Compound & Space group & Case & Method & Remark & Magnetic moment [μ_B/atom] \\
\hline
Ba2LaRuO6 & R-3 & - & B3LYP & - & 0.3 \\
Ni$_9$Mn$_2$Hf & P4/mmm, #123 & - & HSE & - & 1.0 \\
PtCo$_6$Rh & P4/mmm, #123 & - & r2SCAN-L & - & 1.5 \\
Cr3Ge & Fm-3m & +1% biaxial strain in the (111) plane, other dimensions held & GGA-PBEsol & - & 0.5 \\
Pd$_5$Co$_4$ & I4/mmm, #139 & - & r²SCAN & - & 1.0 \\
FeYC$_2$ & Amm2, #38 & - & HSE & - & 0.5 \\
RbOsF6 & R-3m & - & GGA-PBEsol & - & 0.4 \\
NpAsTe & P4/nmm, #129 & - & GGA-PBEsol & - & 1.2 \\
TiVMo2O6 & R3 & -2% uniaxial strain along [0001] & GGA-PBEsol & doubtful & 0.1 \\
VTi$_2$HfO$_8$ & C222, #21 & biaxial ε$_∥$ = -0.8%, (100) plane & SCAN & - & 0.1 \\
FeRuSrO$_6$ & P312, #149 & - & revTPSS & - & 0.5 \\
CrCsTe$_2$ & R3m, #160 & pressurized to 2 GPa & MGGAC & - & 0.8 \\